1. Au2Cu2AlIn3Te8 (C2, no. 5): PET-OMat-S (machine-learned potential) shear modulus (VRH average) 16.78 GPa, E_Hill 44.62 GPa, frequency of the highest optical mode at Γ in the computed cell 276.0 1/cm, energy of mixing ΔE_mix (reference states: AuCuIn2Te4 and AuCuAl2Te4, both in space group I-4) 5.242 meV per atom, ν_VRH 0.329, aggregate compressional wave velocity V_P 3.257 km s⁻¹
2. MoNi2Si3 (Pmc2_1, no. 26): PET-OMat-S (machine-learned potential) shear modulus (VRH average) 94.79 GPa, E_Hill 241.5 GPa, ν_VRH 0.274, aggregate compressional wave velocity V_P 6.934 km s⁻¹, transverse sound velocity v_t of the polycrystalline aggregate 3.869 km s⁻¹, Debye characteristic temperature from elastic data 545.3 K